Computed values

compound & space group & theory & remark & phonon ω_min (imaginary modes negative) [cm^-1] \\
\hline
trigonal BiNiTeO6 & P-31c & r²SCAN+U & has imaginary modes & -207 \\